compound, space group, case, experimental value, method, remark, surface energy [J/m²]
Li4NH(001) surface, I4_1/a, 7.4 Å thick film, -, DFT (LDA), -, 1.0
Ca2SeTe, R3m, "(11-20) surface, 7.1 Å film", -, DFT-r2SCAN, -, 0.4
hcp Pt(10-10) surface, P6_3/mmc, 9.6 Å thick film, Pt (Fm-3m): mean surface energy = 2.28 J/m² (at the melting point), PET-MAD-S 1.6 (machine-learned potential), -, 1.2
HfZrN2 (hafnium zirconium nitride), R-3m, "(10-10) slab, 3.7 Å thick film", -, DFT-PBE, doubtful: it includes the strain energy of another functional's geometry, 2.6